compound  space group  case  theory  remark  result
amorphous HfO2 with 6.7 OH per nm²  -  reaction O-H* + Zr(NMe2)4 → O-Zr(NMe2)3* + HNMe2 (first ligand exchange), 1.19 nm² cell  HSE06-D3(BJ)//r²SCAN+rVV10  not checked against measurements; one patch of a glass that a learned potential made  adsorption energy before reaction (negative if bound) -2.20 eV; reaction energy (from the separated reactants to the separated products) -2.10 eV; reaction energy (from the separated reactants to the separated products, at the best site found) -2.54 eV; reaction energy (from the separated reactants to the adsorbed products, before desorption) -2.84 eV; desorption energy of the gaseous product 0.74 eV
F⁻ attack on a Hf(OH)3-OHf(OH)3 cluster representing HfO2 with Hf–O bond rupture in aqueous medium  -  plus 6 explicit H2O, etchant conc. 1 M, route beginning with attachment of the incoming group to the metal  ωB97M-V/C-PCM//B3LYP-D4  this method missed its lab check; the metal has fewer neighbors than in many solids, so may react far more easily than its film; the metal may hold too few waters; ωB97M-V's barriers on metals are below measured ones; forms with a further bridge, which can be much lower, were left out  Gibbs energy barrier at 25 °C (largest rise from the reactants or any minimum reached first) 47.1 kJ/mol; log10 of the Eyring rate per bond in s⁻¹ (25 °C, 1 mol/L of etchant) 4.5
InGaZnO4 quenched into the amorphous state at 3 K ps⁻¹  -  In atom (bonded to 5 O; 3.59 Å from the defect) at an O vacancy holding one H (charge -1; as H on metal; the missing O was bonded to 2 In and 1 Zn; nearest metals In at 1.8 Å, In at 1.9 Å, Zn at 2.2 Å, Ga at 3.3 Å and Zn at 3.5 Å)  r2SCAN meta-GGA  such values missed their lab check, which had only other elements; a learned potential made the glass; it may ionize in a larger cell; metals trap two of the electrons, and in HSE06 such forms are almost never as stable as charge +1  quadrupole coupling C_Q of ¹¹⁵In -99 MHz; field-gradient asymmetry η 0.73
splitting of surface-bound BH into adsorbed boron and hydrogen atoms on Ir(100)  -  -  harmonic transition-state theory on RPBE//rev-vdW-DF2  the saddle is mainly another motion than the bond's breaking  log10 of the forward rate constant in s⁻¹ (200 °C) 10.6; log10 of the forward rate constant in s⁻¹ (300 °C) 11.1; log10 of the forward rate constant in s⁻¹ (400 °C) 11.4; log10 of the backward rate constant in s⁻¹ (300 °C, per site at unit coverages) 7.7
inward F diffusion at the C54 TiSi2(131) surface with Si/Ti termination  -  axes a < b < c, the most weakly bound atom of an adsorbed layer of 5.4 F atoms/nm² (4 per cell), with the others left on the surface, from its most stable site on the surface to that up to 2.15 Å deep  RPBE + harmonic transition-state theory on rescaled rev-vdW-DF2 geometries and vibrations  not checked against measurements; the saddle leads to a state with a displaced host atom  log10 of the rate constant in s⁻¹ (200 °C) -15.6; log10 of the rate constant in s⁻¹ (300 °C) -10.7; log10 of the rate constant in s⁻¹ (400 °C) -7.3
bare, distorted (100) surface of cubic TaN  -  surface Ta atom (bonded to 5 N, and to Cl of the adsorbate; 0.6 Å below the adsorbate-free surface's top heavy atom; one of 2 alike) beside intact adsorbed SiH2Cl2, 0.65 nm⁻² coverage  RPBE ΔSCF on r²SCAN+rVV10 geometries  its lab check passed, but had no case like this; the thin slab distorts; the surface is metastable, as it has a lower form; the slab is probably too thin, so it may be 0.4 eV off; its calibration, in a metal, may not carry over; at best metastable, as a reacted form is lower  core-level Ta 4f7/2 binding energy (from the Fermi level, calibrated to one measured line) 23.77 eV
Gd-doped m-HfO2 (P21/c), 6.25 cat% Gd, with 1.56% compensating O vacancies  -  film constrained in plane to the (001) net of the polar phase, biaxially strained by +1%, own lowest-energy orientation, alloy modeled by one Hf30Gd2O63 SQS  DFT (PBEsol)  not checked against measurements  energy relative to the polar Pca21 film -43.6 meV per formula unit
GaN  -  complex formed by a scandium atom occupying a gallium lattice site and a calcium atom occupying a gallium lattice site, charge +1, spin 1, about Cs symmetry, nucleus: Ca with 5 N at 2.20 to 2.92 Å, part of the defect, 2.25 Å from the atom with the most spin  PBEsol on HSE06 geometries  the isotropic part lacks core polarization  isotropic ⁴³Ca hyperfine coupling a 3.12 MHz; axial ⁴³Ca hyperfine coupling b (A∥ = a + 2b) -2.56 MHz
In-Ga-Zn oxide (amorphous, 2:1:3 metal atomic ratio)  -  Zn atom (neighbours O at 1.90, 1.98, 1.99 and 2.04 Å; nearest metal Zn at 2.82 Å; 2.39 Å from the defect) at an O vacancy (charge +2; the missing O was bonded to 2 In and 1 Zn; nearest metals Zn at 2.4 Å, Zn at 2.6 Å, In at 2.7 Å, In at 3.0 Å and In at 3.1 Å)  r²SCAN ΔSCF  not checked against measurements; a learned potential made the glass; without the cell's charged background, about 0.2 eV higher per unit of positive charge  core-level Zn 2p binding-energy shift (relative to its element's mean in the defect-free film) 0.69 eV
product complex of the gas-phase reaction Hf(CH3O)(MeCp)2(CH3) + SiH(NH2)3 → HfH(CH3O)(MeCp)(CH3) + Si(NH2)3(cyclo[C(CH3)CHCHCHCH])  -  singlet; second reactant: a molecular model of a hydride on nitride; surface modeled: silicon nitride  ωB97X-D3(BJ)  -  Si-C distance (bond that the reaction forms) 1.90 Å; Si-C Mayer bond order (bond that the reaction forms) 0.91
AlAs  -  hydrogen interstitial defect, net spin moment: 0 μB for charge +1, 1 μB for charge 0  DD-r²SCAN  one charge is never the lowest (negative U)  transition level above valence band (+1/0) 1.66 eV; transition level below conduction band (+1/0) 0.69 eV
Si(111)–OH  -  recoil ejection of Si from the surface, kick along the outward normal to Si, 4 Si-Si bonds to the surface, 2.92 Å below the highest atom, 1.15 nm² cell at 0 K, one trajectory at 13.62 eV recoil  r²SCAN molecular dynamics  -  greatest force pulling the Si back 4.95 eV/Å; rise of the Si at the greatest force 1.79 Å; angle of its flight from the normal (as the Si comes clear) 5 degrees; kinetic energy of its lateral motion (as the Si comes clear) 0.00 eV; kinetic energy of the slab (as the Si comes clear) 2.00 eV; largest displacement in the slab (as the Si comes clear) 2.78 Å
alpha-Al2O3  R-3c  Y on Al's site next to interstitial O, charge +2, spin 1, about C1 symmetry, nucleus: O with 1 O at 1.38 Å, 1 Al at 1.81 Å and 1 Y at 2.37 Å, part of the defect, 3.97 Å from the atom with the most spin  HSE06 hybrid DFT  -  principal ¹⁷O hyperfine value (smallest in size) -37.1 MHz; principal ¹⁷O hyperfine value (middle in size) -37.9 MHz; principal ¹⁷O hyperfine value (largest in size) -115 MHz; core-polarization part of the isotropic ¹⁷O hyperfine coupling 21.4 MHz
Mo(100) with one Mo atom 1.4 Å below the surface replaced by Nb  -  -  r²SCAN+rVV10 on rescaled rev-vdW-DF2 geometries  the same calculation in rev-vdW-DF2 missed its lab check on pure metals  substitution energy (Nb taken from solid Nb, Mo returned to solid Mo) -0.23 eV; segregation energy (from the like site 4.6 Å deep, negative if this site is favored) -0.01 eV
4H-SiC  -  chlorine interstitial defect, 4H polytype, +1 charge state, defect concentration 1×10²⁰ cm⁻³, free-carrier scattering neglected  r²SCAN + T-matrix and Boltzmann transport  this method missed its lab check on dopants that give free carriers; the defect's scattering is probably a little low  mean phonon-defect scattering rate (2 THz) 0.20 ns⁻¹; mean phonon-defect scattering rate (3 THz) 1.4 ns⁻¹; mean phonon-defect scattering rate (4 THz) 13 ns⁻¹; mean phonon-defect scattering rate (6 THz) 95 ns⁻¹; mean phonon-defect scattering rate (8 THz) 110 ns⁻¹; mean phonon-defect scattering rate (12 THz) 92 ns⁻¹
the reaction BH2F* → BH2* + F* on Rh(100)  -  -  optB88-vdW//rev-vdW-DF2  the same calculation in rev-vdW-DF2 missed its lab check; the path may rise further; only an estimate, as no saddle converged; further bonds break past the saddle; the top lies below the separated reactants or products  activation barrier from the adsorbed reactant -0.02 eV; energy of the transition state relative to the gas-phase reactant -0.16 eV
α-cristobalite SiO2(101) with 4.9 single silanols per nm²  -  reaction O-Ga(NMe2)2* + H → O-Ga(NMe2)(NMeCH2)* + H2 (hydrogen abstraction by a radical; following O-H* + Ga(NMe2)3 → O-Ga(NMe2)2* + HNMe2; the grafted Ga is bonded to one O and one OH of the surface), 1.63 nm² cell  rev-vdW-DF2//r²SCAN+rVV10  not checked against measurements  adsorption energy before reaction (negative if bound) -0.10 eV; reaction energy (from the separated reactants to the separated products) -0.79 eV; reaction energy (from the separated reactants to the separated products, at the best site found) -0.89 eV; reaction energy (from the separated reactants to the adsorbed products, before desorption) -0.65 eV
amorphous indium zinc oxide with an atomic In:Zn ratio of 1:3  -  Zn atom (with a share of the trapped electrons; neighbours O at 1.98, 2.05 and 2.10 Å; nearest metal Zn at 2.45 Å; 4.29 Å from the defect) at interstitial H (charge -1; as a hydroxyl; nearest metals Zn at 2.4 Å, Zn at 2.4 Å, Zn at 2.7 Å, Zn at 2.8 Å and Zn at 2.9 Å)  LAK on r²SCAN geometries  such values missed their lab check; a learned potential made the glass; it may ionize in a larger cell; metals trap two of the electrons, and in HSE06 such forms are almost never as stable as charge +1; includes a lasting rearrangement of the glass  quadrupole coupling C_Q of ⁶⁷Zn 44.5 MHz; field-gradient asymmetry η 0.15
cyclo[CH2CH2CH2CH2CH2CH2CHCH]* → cyclo[CH2CH2CH2CHCH2CH2CHCH]* + H* on Pt(111)  -  -  r²SCAN+rVV10//rev-vdW-DF2  not checked against measurements  reaction energy (each species adsorbed separately) -0.18 eV
the reaction BC* → B* + C* on Al/Co-terminated CoAl(110)  -  -  harmonic transition-state theory on r²SCAN+rVV10//rev-vdW-DF2  the same calculation in rev-vdW-DF2 missed its lab check on barriers; the saddle has no imaginary mode on a rigid slab; the slab's lower magnetic state isn't used  log10 of the backward rate constant in s⁻¹ (300 °C, per site at unit coverages) -2.2
clean m-ZrO2(-111)  -  etch step *ZrCl + *O + HCl(g) → *ZrCl-Cl + *O-H, where Cl is shared with Zr (HCl splitting its H-Cl bond; once the site has reacted with 1 HCl), simulation cell with a 1.33 nm² cross-section parallel to the surface  ωB97M-V//r²SCAN+rVV10  not checked against measurements  reaction energy (from the separated reactants to the product) -0.87 eV
Si2H6(a) → SiH3SiH2(a) + H(a) on Si-terminated CoSi2(111) predosed to a coverage of 9.9 Cl atoms/nm²  -  1.12 nm² of surface per periodic cell  rev-vdW-DF2  the layer has a lower arrangement that the search missed; the surface itself rearranges; the layer rearranges into a higher form than its reference, and a lower one may exist; may include a further rebuilding of the surface; a lower path may have been missed  Si-H distance in the transition state (breaking bond) 2.05 Å; magnitude of the transition state's imaginary frequency (rigid slab) 1045 cm-1; net Bader charge on the adsorbate in the transition state -0.16 e; zero-point correction to the forward barrier -0.05 eV
ordered Mg0.25Zn0.75Se  No. 215  calcium atom occupying a zinc lattice site, alloy with ordered site occupancies  DD-RSH-CAM  -  distance from the Ca atom to its nearest neighbour, Se (charge +2) 2.76 Å; displacement of the Ca atom from the lattice site (charge +2) 1.85 Å; distance from the Ca atom to its nearest neighbour, Se (charge 0) 2.74 Å; displacement of the Ca atom from the lattice site (charge 0) 0.02 Å
GaAlAs2 (P-4m2) with Se on 6.25% of the As sites (1.4×10²¹ cm⁻³)  -  ordered alloy, periodic array of neutral dopants, at the undoped r2SCAN lattice, no spin-orbit coupling  TASK on r²SCAN geometries  the same calculation in HSE06 missed its lab check  calculated change in the band gap on doping (between the host-like band edges) -0.001 eV